Computed values

K3Sr3P2Sb (space group P-62m); SCAN (remark: doubtful: it includes the strain energy of another functional's geometry); formation energy -0.7 eV/atom
Cs2PtS2 (space group Immm); DFT (PBEsol); K0 37 GPa
Pd2Pt2Te6SeS (space group Cm, No. 8); rVV10; electronic DOS in a window of about ±0.4 eV centered on the Fermi energy 0.474 states/eV per atom; GH 25.97 GPa; Young's modulus (Voigt–Reuss–Hill average) 67.73 GPa; highest Γ-point phonon frequency of the simulation cell 214.7 cm⁻¹; alloy formation enthalpy from the P3m1 parent compounds PtPdTe3Se and PtPdTe3S 0.850 meV per atom; polycrystalline Poisson's ratio ν (Hill average) 0.304
Zn2Be2TeSe3 (space group Pm, No. 6), (100) biaxial strain, ε = +2%; HSE12; calculated band-gap energy 2.6 eV
CoPt7Ge2 (space group Cm); SevenNet-0 (machine-learned potential); formation energy -0.2 eV/atom
Os2SrO6 (space group P-31m, No. 162); SevenNet-l3i5 (machine-learned potential); lowest optical phonon frequency at Γ (imaginary shown as negative) 98.88 cm⁻¹
PtTiO4 (space group I41md, No. 109); DFT (PBEsol) (remark: doubtful); average ε∞ 9.696; average lattice thermal conductivity at room temperature 11.52 W/(m·K); in-plane (⊥ c) lattice thermal conductivity at room temperature 11.12 W/(m·K); c-axis phonon thermal conductivity κph at room temperature 12.32 W/(m·K); Tr(κL)/3 at room temperature with zero isotopic mass variance 11.56 W/(m·K); orientationally averaged refractive index in the long-wavelength limit 3.114
Y4S2TeSeH4 (space group C2/m, No. 12); MN15-L; electron effective mass 0.29 m_e
InZnTiHf (space group P4mm, No. 99), +2.4% biaxial (001) strain at constant perpendicular cell length; r2SCAN meta-GGA (remark: doubtful: differences from other cells or methods may come from unequal k-meshes, smearings or other settings); lowest optical phonon frequency at Γ (imaginary shown as negative) 88.57 cm⁻¹
Zn3NF3 (space group Pm-3m); r2SCAN meta-GGA; electron effective mass 0.29 m_e
HgCd4Se2Te3 (space group R3m, No. 160); DFT (PBEsol); elastic constant C44 12.25 GPa; polycrystalline Poisson's ratio ν (Hill average) 0.356; longitudinal sound speed in the polycrystalline material 3.194 km/s; speed of sound (shear waves, polycrystal) 1.508 km/s; elastic Debye temperature θD 159.5 K
AlBN2 (space group Cm, No. 8), +1% biaxial (100) strain at constant perpendicular cell length; DFT-LDA; calculated Eg (direct) 3.338 eV
ZrRhPt (space group P63/mmc); OFR2; formation energy -0.9 eV/atom
Cd2MgBeTeSe3 (space group Cm, No. 8); r2SCAN meta-GGA; average ε∞ 6.008; orientationally averaged refractive index in the long-wavelength limit 2.451
HgMg3S4 (space group P-43m, No. 215); DFT (PBEsol); average volume per atom 23 Å3/atom
Zn4SSeTe2 (space group P3m1, No. 156); PET-MAD-S 1.6 (machine-learned potential) (remark: without LO-TO splitting); highest phonon wavenumber at q = 0 (without LO–TO splitting) 302 cm⁻¹
Fe3N2 (space group I4/mmm, No. 139), uniaxial ε_[100] = +1.5%, ε⊥ = 0; PBEsol+SOC (remark: not the ground state); magnetic moment per atom 0.0 Bohr magnetons per atom
CsGaSe2 (space group C2/c); HSE06 hybrid DFT; calculated band-gap energy 3.5 eV
H6O2ICl (space group R3m, No. 160), (0001) biaxial strain, ε = -1%; optB88-vdW (remark: doubtful: it relaxed to a cell whose proportions differ from the given one's by over 8%); energy relative to the unstrained structure 0.224 meV per atom; average in-plane normal stress (+ tensile, − compressive) -0.302 GPa
In2Ge2Ga2Te5Se (space group Amm2, No. 38); DFT (PBEsol); average volume per atom 26 Å3/atom
Sn3RhCa (space group I4mm, No. 107); PET-OMAD-S (machine-learned potential); K0 69 GPa
B7N6Sb (space group R3m, No. 160); mBEEF; electronic DOS in a window of about ±0.4 eV centered on the Fermi energy 0.059 states/eV per atom
B2 AlNi (space group Pm-3m, No. 221), ε_[110] = -2%, uniaxial; optB88-vdW (remark: without LO-TO splitting); highest phonon wavenumber at q = 0 (without LO–TO splitting) 296 cm⁻¹
Ni2Cu2PdSc (space group Imm2, No. 44); r2SCAN meta-GGA; electronic DOS in a window of about ±0.4 eV centered on the Fermi energy 0.744 states/eV per atom; highest Γ-point phonon frequency of the simulation cell 360.4 cm⁻¹; alloy formation enthalpy from the F-43m parent compounds ScPdNi4 and ScPdCu4 -10.26 meV per atom